Simulation summary

In2SnS (space group I-42d) was studied in PBEsol, where its volume equals 31 Å³/atom. Within PBEsol, Cs2Ca2SbAs (space group P4mm) is found to have a volume of 39 Å³/atom. Within LDA, BeS (space group P42/mnm) (uniaxial strain ε = +1% along [001]) is found to have a volume of 15 Å³/atom. MgRh5 (space group R32) (under biaxial strain of +1.2% in the (0001) plane) was studied in HSE12s, where its volume equals 14 Å³/atom. La2YGa (space group P4/mmm) was studied in HSE12+SOC, where its volume equals 30 Å³/atom. Within SevenNet-l3i5 (machine-learned potential), Be3CdSeTe3 (space group R3m) is found to have a volume of 24 Å³/atom. Within LDA+SOC, MgSc2GeO6 (space group P-3m1) (under biaxial strain of +1.6% in the (0001) plane) is found to have a volume of 11 Å³/atom. SnGe5Si2 (space group Cmm2) was studied in PET-OMat-S (machine-learned potential), where its volume equals 24 Å³/atom.